Simulation summary

Q: What does r²SCAN give for a N dopant on an O site in ZnO (neutral charge state with 1 unpaired electron)?
A: The N self-force constant along the softest principal axis is 12.0 eV/Å², the on-site IFC of N (intermediate axis) is 12.6 eV/Å² and the on-site force constant of N along the stiffest direction is 13.2 eV/Å².